When the (303̄2) face of AuZn₂ (P6̄2m) is calculated with r2SCAN, the surface energy is 0.84 J/m2.
We ran r2SCAN on the (101̄1) face of Cu₆O₃Sn (R3̄) and found that its surface energy is 1.02 J/m2.